According to MACE-MPA-0 (machine-learned potential), cubic Cu2 P1 in Fm-3m has a lowest zone-center optical phonon frequency (negative if imaginary) of 135.2 1/cm.

According to MACE-MPA-0 (machine-learned potential), orthorhombic Ag3 Au4 La2 in Fmmm has a lowest zone-center optical phonon frequency (negative if imaginary) of 30.75 1/cm.

According to PBEsol, HfTaGe in P4/nmm has a lowest zone-center optical phonon frequency (negative if imaginary) of 90.94 1/cm.

According to PBEsol, Au2ZnAl2 in Pmmn has a lowest zone-center optical phonon frequency (negative if imaginary) of 49.08 1/cm.